Calculated properties

## Zr<sub>2</sub>Ti<sub>2</sub>Ru<sub>3</sub>N<sub>7</sub> in R3m, No. 160, -1.5% equibiaxial strain in (0001)
hybrid DFT (HSE06) results
DOS within ~0.4 eV of E<sub>F</sub>: 0.149 states/eV per atom
strain energy per atom: 9.454 meV atom⁻¹
mean in-plane stress σ<sub>∥</sub> (positive = tensile): -9.875 GPa

## Ge<sub>2</sub>Si<sub>7</sub>C<sub>3</sub> in Cm, No. 8
DFT-PBEsol results
DOS within ~0.4 eV of E<sub>F</sub>: 0.140 states/eV per atom

## Hf<sub>9</sub>Ni<sub>11</sub> in I4/m, No. 87
HSE12s results
DOS within ~0.4 eV of E<sub>F</sub>: 0.461 states/eV per atom

## ordered Hf<sub>0.625</sub>Zr<sub>0.375</sub>N in P2/m, No. 10
LAK results
DOS within ~0.4 eV of E<sub>F</sub>: 0.280 states/eV per atom

## Fe3CoPtNi7 in Pmmm, +1% biaxial strain in the (001) plane
HSE12s results
DOS within ~0.4 eV of E<sub>F</sub>: 0.232 states/eV per atom
spin polarization around the Fermi energy: -24.32 %
largest on-site spin moment: 3.536 μB

## PtTe<sub>2</sub>O<sub>6</sub>F<sub>2</sub> in P-3, No. 147
rev-vdW-DF2 results
DOS within ~0.4 eV of E<sub>F</sub>: 0.382 states/eV per atom

## CaCdCu<sub>4</sub>O<sub>6</sub> in Pmm2, No. 25, +0.5% equibiaxial strain in (001)
DFT-PBEsol results
DOS within ~0.4 eV of E<sub>F</sub>: 0.292 states/eV per atom
strain energy per atom: 0.274 meV atom⁻¹
mean in-plane stress σ<sub>∥</sub> (positive = tensile): 0.790 GPa

## V<sub>11</sub>Ni in Immm, No. 71
AM05 results
DOS within ~0.4 eV of E<sub>F</sub>: 1.262 states/eV per atom

## Rh<sub>2</sub>Pt<sub>4</sub>In<sub>7</sub>Sn in Pm, No. 6, +1.6% uniaxial strain parallel to [100]
MS-B86bl results
DOS within ~0.4 eV of E<sub>F</sub>: 0.497 states/eV per atom

## Ti<sub>2</sub>CN in P-3m1, No. 164, P-3m1 site ordering, fraction of unlike pairs = 100%
WC results
DOS within ~0.4 eV of E<sub>F</sub>: 0.418 states/eV per atom

## Hf<sub>2</sub>IrPtCu<sub>2</sub>Al<sub>2</sub> in Pmmm, No. 47
MS0 results
DOS within ~0.4 eV of E<sub>F</sub>: 0.396 states/eV per atom

## ScICl in P1, No. 1, +0.75% equibiaxial strain in (001)
SG4 results
remark: doubtful: the average over energy may be far from the value at the Fermi level itself, and can even change the other way
DOS within ~0.4 eV of E<sub>F</sub>: 0.682 states/eV per atom

## VGa2 in Fddd
DFT (LDA) results
DOS within ~0.4 eV of E<sub>F</sub>: 0.776 states/eV per atom

## ordered Hf<sub>1.5</sub>Ti<sub>0.5</sub>CSe in P-3m1, No. 164
SCAN+rVV10 results
DOS within ~0.4 eV of E<sub>F</sub>: 0.223 states/eV per atom

## C<sub>14</sub>H<sub>4</sub>Te<sub>12</sub> in P-1, No. 2, at 1.5 GPa
DFT (LDA) results
DOS within ~0.4 eV of E<sub>F</sub>: 0.111 states/eV per atom

## Ti<sub>2</sub>Co<sub>4</sub>AlCu in P4/mmm, No. 123, at 10 GPa
DFT (r2SCAN) results
DOS within ~0.4 eV of E<sub>F</sub>: 0.383 states/eV per atom

## HfTe<sub>5</sub> (hafnium pentatelluride) in Cmcm, No. 63, in the CrTe<sub>5</sub> lattice
DFT-PBEsol results
DOS within ~0.4 eV of E<sub>F</sub>: 0.188 states/eV per atom

## Nb<sub>2</sub>Co<sub>3</sub>Zn<sub>2</sub> in R-3m, No. 166, moments aligned ferromagnetically
r²SCAN-L results
DOS within ~0.4 eV of E<sub>F</sub>: 0.533 states/eV per atom
spin polarization around the Fermi energy: 9.26 %
largest on-site spin moment: 1.221 μB

## BaYSi<sub>4</sub> in P6/mmm, No. 191
WC results
DOS within ~0.4 eV of E<sub>F</sub>: 0.474 states/eV per atom

## Ti<sub>5</sub>Al<sub>4</sub> in P6<sub>3</sub>/mcm, No. 193
HSEsol results
DOS within ~0.4 eV of E<sub>F</sub>: 0.506 states/eV per atom

## BaSrZrTaO<sub>6</sub> in P4/nmm, No. 129, [001], [110] shear strain component = +2.25%
rev-vdW-DF2 results
DOS within ~0.4 eV of E<sub>F</sub>: 0.196 states/eV per atom

## Re<sub>13</sub>Fe<sub>3</sub> in Amm2, No. 38
DFT-PBEsol results
remark: doubtful
DOS within ~0.4 eV of E<sub>F</sub>: 0.950 states/eV per atom
largest on-site spin moment: 1.099 μB

## TiMo<sub>3</sub>S<sub>2</sub>Te<sub>6</sub> in P3m1, No. 156, at 1.5 GPa
r²SCAN+rVV10 results
DOS within ~0.4 eV of E<sub>F</sub>: 0.275 states/eV per atom

## Ta2Nb4As3Bi3 in Cm, -1.5% biaxial strain in the (100) plane
DFT (r2SCAN) results
DOS within ~0.4 eV of E<sub>F</sub>: 0.406 states/eV per atom
strain energy per atom: 7.253 meV atom⁻¹
mean in-plane stress σ<sub>∥</sub> (positive = tensile): -3.728 GPa

## ordered YAuSi<sub>0.25</sub>Ge<sub>0.75</sub> in Cm, No. 8, -2.4% equibiaxial strain in (010)
DFT-PBEsol results
DOS within ~0.4 eV of E<sub>F</sub>: 0.287 states/eV per atom
strain energy per atom: 12.47 meV atom⁻¹
mean in-plane stress σ<sub>∥</sub> (positive = tensile): -4.361 GPa

## La3Rh4Ga4 in Immm
DFT-PBEsol results
DOS within ~0.4 eV of E<sub>F</sub>: 0.669 states/eV per atom

## NbPt3Se6Te2 in P3m1
HSE06+D3(BJ) results
DOS within ~0.4 eV of E<sub>F</sub>: 0.208 states/eV per atom

## ZrTa<sub>3</sub>Pt<sub>2</sub>Ge<sub>4</sub> in P1, No. 1, P1 site ordering, fraction of unlike pairs = 44%
DFT-PBEsol results
DOS within ~0.4 eV of E<sub>F</sub>: 0.390 states/eV per atom
energy relative to the Cm ordering: -4.592 meV atom⁻¹

## CoRh<sub>3</sub>Cu<sub>4</sub>Al<sub>8</sub> in Imm2, No. 44, +1.5% equibiaxial strain in (001)
AM05 results
DOS within ~0.4 eV of E<sub>F</sub>: 0.142 states/eV per atom

## CoZr<sub>4</sub>N<sub>5</sub> in I4/m, No. 87, moments aligned ferromagnetically
rev-vdW-DF2 results
DOS within ~0.4 eV of E<sub>F</sub>: 0.322 states/eV per atom
spin polarization around the Fermi energy: -16.91 %
largest on-site spin moment: 2.034 μB

## W<sub>3</sub>TaSi<sub>8</sub> in Cmmm, No. 65
DFT-PBEsol results
DOS within ~0.4 eV of E<sub>F</sub>: 0.207 states/eV per atom

## Co5Si6 in Immm
hybrid DFT (HSE06) results
DOS within ~0.4 eV of E<sub>F</sub>: 0.133 states/eV per atom
spin polarization around the Fermi energy: 30.79 %
largest on-site spin moment: 1.262 μB